According to r2SCAN meta-GGA, NaPSSe2 [Immm, #71] (remark: doubtful) has a hole effective mass (harmonic mean over directions) of 0.795 m0.
According to DFT-LDA, VSi [P213] (on the lattice of CrSi) has a density of electronic states g(E) within roughly 0.2 eV on either side of the Fermi level of 0.459 states/eV per atom.
According to HSE06+D3(BJ), ThSe2Cl2 [C2/m] (+3% biaxial strain in the (001) plane) (remark: without LO-TO splitting) has a highest-frequency Γ mode without LO–TO splitting of 302 cm-1.
According to DFT (PBEsol), In5P3AsSb [Cm] (+2.25% biaxial strain in the (001) plane) has a frequency of the lowest Γ-point optical mode (negative values denote imaginary frequencies) of 42.52 cm-1.
According to PET-MAD-S 1.6 (machine-learned potential), RaAuSeF [P4/nmm, #129] (using the RaAuSF cell parameters) (remark: without LO-TO splitting) has a highest-frequency Γ mode without LO–TO splitting of 249 cm-1.
According to TM, AlB2-type NbB2 has a cell volume per atom of 9.1 Å^3/atom.
At the r2SCAN meta-GGA level, InAlO3 [R3m] (at 6 GPa) shows a relative volume change of -2.693 %.
At the HSE12 level, Sc2GeSe [R-3m, #166] (remark: without LO-TO splitting) shows a highest-frequency Γ mode without LO–TO splitting of 271 cm-1.
At the DFT (PBEsol) level, PNO [I2_12_12_1, #24] (-3% biaxial strain in (010), no Poisson relaxation) shows a strain energy per atom of 13.30 meV per atom and a half-trace of the in-plane stress tensor (compression negative) of -5.703 GPa.
At the r2SCAN meta-GGA level, CaMg3C6 [Pm, #6] shows an average electron effective mass of 0.58 m0.
At the r2SCAN meta-GGA level, Sc3RuCu2 [P4/mmm, #123] shows a density of electronic states g(E) within roughly 0.2 eV on either side of the Fermi level of 0.610 states/eV per atom, a ħω_p (directional average) of 5.341 eV, an intraband plasma frequency ω_p (E ∥ ab) of 5.092 eV, a ħω_p,c of 5.809 eV, an orientation-averaged ρλ product of 9.895 10⁻¹⁶ Ω m² and a basal-plane resistivity scaling figure of merit (ρ_0λ) of 10.49 10⁻¹⁶ Ω m².
According to DFT (PBEsol), ScMoV4 [F-43m, #216] has an isotropic Poisson ratio (VRH) of 0.468, a speed of sound (longitudinal, polycrystalline) of 5.332 km s⁻¹, a v_t (polycrystal) of 1.302 km s⁻¹ and a θ_D from elastic constants of 180.7 K.
According to r2SCAN+rVV10, La2RuGaSb [P4/mmm, #123] has a formation enthalpy of -0.76 eV/atom.
According to optB88-vdW, NaLaVO4 [P4/nmm, #129] (-2.25% [001] uniaxial strain, lateral dimensions fixed) (remark: not the ground state) has a density of electronic states g(E) within roughly 0.4 eV on either side of the Fermi level of 0.414 states/eV per atom, an electron spin polarization in an energy window around E_F of 66.80 % and a maximum spin magnetic moment on a single atom of 0.764 μ_B.
According to HSE06 hybrid DFT, SrCuIn2Ge [I4mm] has a stiffness matrix element C33 of 112.3 GPa, a stiffness matrix element C44 of 37.07 GPa, an isotropic Poisson ratio (VRH) of 0.239, a speed of sound (longitudinal, polycrystalline) of 3.946 km s⁻¹, a v_t (polycrystal) of 2.312 km s⁻¹ and a θ_D from elastic constants of 267.4 K.
At the DFT (PBEsol) level, Sc2YAlO6 [R-3, #148] shows a cell volume per atom of 11.7 Å^3/atom.
At the HSE06 hybrid DFT level, CaMg2Ag3 [P4/mmm, #123] shows a formation enthalpy of -0.21 eV/atom.
According to HSE06 hybrid DFT, CoPt2Ni [P2/m, #10] (+1.2% (001) biaxial strain) has a computed band gap of 0.00 eV.
According to r2SCAN meta-GGA, SrSnS2 [Pm, #6] (remark: doubtful: the gap is so narrow that the bands may be inverted) has an average electron effective mass of 0.13 m0.
At the HSE06 hybrid DFT level, Ba2SiGeO6 [Fm-3m, #225] shows a computed minimum direct band gap of 1.813 eV.
In experiments on KAlO2 (cubic, Fd-3m), the refractive index is 1.603 (single crystal, at 589 nm). According to DFT (PBEsol), KAlO2 [P6_3/mmc, #194] has a frequency of the lowest Γ-point optical mode (negative values denote imaginary frequencies) of 94.76 cm-1, a mean clamped-ion dielectric constant of 3.280, a directionally averaged long-wavelength refractive index of 1.811 and a linear birefringence (e-ray index minus o-ray index) of 0.022.
At the DFT (PBEsol) level, NbVPt8 [Cmmm, #65] shows a formation enthalpy of -0.34 eV/atom.
According to EAM (force field), TiPdAl [P6_3/mmc, #194] (+2% biaxial strain in (0001), no Poisson relaxation) has a strain energy per atom of 9.390 meV per atom and a half-trace of the in-plane stress tensor (compression negative) of 4.353 GPa.
At the DFT (PBEsol) level, YScS2 [P4/mmm, #123] shows a cell volume per atom of 18.8 Å^3/atom.
According to r2SCAN meta-GGA, MgHg4S5 [R3m] (remark: doubtful: two programs disagree under PBEsol) has a unit-cell edge length c of 50.76 angstrom.
At the r2SCAN meta-GGA level, AuIn5S4Se4 [P-42m, #111] (remark: doubtful) shows a hole effective mass (harmonic mean over directions) of 0.927 m0.
According to DFT (PBEsol), Sr2Ca2Mg2SbAsP2 [Cm] has a G_H of 31.37 GPa, a VRH Young's modulus of 76.44 GPa, a highest Gamma-point phonon wavenumber of the calculated cell of 303.6 cm-1, an energy of mixing ΔE_mix (reference states: Sr2Ca2Mg2AsP3 and Sr2Ca2Mg2Sb3As, both in space group Cm) of 11.99 meV per atom, an isotropic Poisson ratio (VRH) of 0.219 and a speed of sound (longitudinal, polycrystalline) of 4.920 km s⁻¹.
At the HSEsol level, CoSnCl2F4 [P-1, #2] shows a cell volume per atom of 18.2 Å^3/atom.
When ZnIn2Se4 (defect chalcopyrite, I-4) is measured, the density is 5.44 g/cm³. According to r2SCAN meta-GGA, ZnIn2Se4 [P-42m, #111] has a lattice parameter along the a axis of 5.800 angstrom, a unit-cell edge length c of 5.703 angstrom, a density ρ of 5.287 g/cm^3 and an average nearest-neighbor distance ⟨d_NN⟩ of 2.513 angstrom.
At the DFT (PBEsol) level, IrCuGa4 [P4/mmm, #123] shows a density of electronic states g(E) within roughly 0.2 eV on either side of the Fermi level of 0.451 states/eV per atom, a G_H of 24.29 GPa, a VRH Young's modulus of 68.04 GPa, a stiffness matrix element C11 of 144.1 GPa, a stiffness matrix element C12 of 85.92 GPa and a stiffness matrix element C13 of 107.1 GPa.
According to DFT (PBEsol), Ir4PdPt3 [I4/mmm] (on the lattice of Co4PdPt3) (remark: without LO-TO splitting) has a highest-frequency Γ mode without LO–TO splitting of 291 cm-1.
According to SOGGA, Hf4PtRh [P4/mmm, #123] has a computed band gap of 0.00 eV.